DFT results

Si_Ge at the Al(001)/Ge(001) interface, 1.55 x 10^14 cm^-2 / DFT-HSE06 (remark: an idealized interface; the same calculation in r2SCAN failed its lab check) / relative energy when substituting for Ge in the bulk-like region of Ge (main interface site = 0) -0.02 eV / E_rel (substitutional, Ge atomic layer 3, main interface site = 0) 0.00 eV / energy change on moving the impurity from the main interface site to a substitutional site in the first germanium atomic layer 0.02 eV
C substituting for Ge or Si at the NiSi0.5Ge0.5(10-1)/Si0.5Ge0.5(111) interface, 1.88 x 10^14 cm^-2 / DFT-HSE06 (remark: another sort of site lies lower; a nearly equal site gives another shift; this method puts another site lower; an idealized interface; the same calculation in r2SCAN failed its lab check) / E(Ge site, bulk Si0.5Ge0.5) − E(main interface site) 0.34 eV / energy of the impurity replacing Si in the third atomic layer of Si0.5Ge0.5 with respect to the main interface site 0.10 eV / energy on the Ge site in the first atomic layer of Si0.5Ge0.5 relative to the main interface site -0.15 eV / relative energy of the interface interstitial (main interface site as zero) -0.45 eV / energy on the Si site in the first atomic layer of NiSi0.5Ge0.5 relative to the main interface site 0.00 eV / E(Si site, bulk NiSi0.5Ge0.5) − E(main interface site) 1.81 eV
As substituting for Ge or Si at the C49-TiSi2(010)/Si0.5Ge0.5(001) interface, 1.62 x 10^14 cm^-2 / DFT-r2SCAN (remark: an idealized interface; this method failed its lab check) / energy cost of moving the impurity from the main interface site to a substitutional Si site in the bulk of C49-TiSi2 1.42 eV
interstitial hydrogen at the interface of Si0.5Ge0.5 grown on (110)-oriented silicon, 1.19 x 10^14 cm^-2 / DFT-HSE06 (remark: the alloy is an ordered stand-in) / energy of an interstitial in bulk Si relative to the main interface site -0.01 eV / relative energy of the interface interstitial (main interface site as zero) 0.00 eV / relative energy of an interstitial in the bulk of Si0.5Ge0.5 (main interface site as zero) 0.02 eV